Computed values

r2SCAN+rVV10 gives Pm-3m ScAl3(100) on P213 CoSi(100) a work of separation of 2.90 J/m², a shortest distance across of 2.27 Å and a contact potential of -0.33 eV.

r2SCAN+rVV10 predicts that Fm-3m LaMg3(110) on Fd-3m La2Zr2O7(110) (remark: this method failed a lab check: work of separation) has a work of separation of 0.96 J/m².

r2SCAN+rVV10 predicts that P42/m PdS(001) on Fm-3m MgO(100) has a work of separation of 0.76 J/m², a shortest distance across of 2.21 Å and an interface dipole of 1.24 eV.

r2SCAN+rVV10 predicts that F-43m BAs(110) on P213 OsSi(110) has a work of separation of 2.50 J/m², a shortest distance across of 1.99 Å and an interface dipole of -0.78 eV.

HSE06 + spin-orbit coupling predicts that a Hg0.3125Cd0.125Mg0.5625S0.4375Se0.5625/GaSb0.625As0.375 heterostructure grown on InP(110) (remark: this method failed a lab check: barrier for electrons) has an electron barrier from the first layer into the second of 0.397 eV.

r2SCAN+rVV10 gives C2/c Ta6S(001) on R-3m RbHoS2(0001) a shortest distance across of 2.66 Å.

DFT-r2SCAN gives the amorphous SiO2/largely crystalline HfO2 stack with an Sn–Sr oxide layer, 75% Sn and 25% Sr (remark: a learned potential made the glass) a threshold shift of -0.288 V, an added thickness of 2.699 Å and an energy per cation from its crystalline oxide of 0.205 eV.

r2SCAN+rVV10 predicts that a Fe(110) coating on Zr-terminated ZrB2(0001) (aluminium diboride structure) has a work of separation of 4.63 J/m², a work of adhesion (at most twice the metal's surface energy) of 4.63 J/m², a contact angle of 51 degrees and a spacing of 2.44 Å.